Calculations on the Pd-Pt-In compound Pd₆Pt₂In in Immm, no. 71 with vdW-DF-C09 (remark: doubtful: it includes the strain energy of another functional's geometry) yield an energy of mixing from Pt8In and Pd8In in the I4/mmm structure of -16.43 meV/atom.